{"compound": "GaCuV2", "space_group": "P21/m", "method": "MACE-MPA-0 (machine-learned potential)", "volume [Å³ per atom]": 13.3}